Computed values

Pt impurity at the Ni site of the NiSi₂(110)/Si(110) heterointerface, 1.59 x 10^14 cm^-2 by DFT-r2SCAN (remark: another sort of site lies lower; an idealized interface; this method failed its lab check) → n-type Schottky barrier height 0.34 eV, p-type SBH 0.44 eV